DFT results

Calculations on a (110) slab of cubic Ti3In in Fm-3m (4.6 Å slab) with PBEsol+DMFT (remark: doubtful: the cells may differ in a second way, such as a distortion that only some of them made, so their differences needn't come from the stated change) yield a quasiparticle mass enhancement factor m*/mb of 1.371.
Calculations on monoclinic NiCu2Sb4 in C2/m with PBEsol+DMFT (remark: doubtful: the cells may differ in a second way, such as a distortion that only some of them made, so their differences needn't come from the stated change) yield a quasiparticle mass enhancement factor m*/mb of 1.052.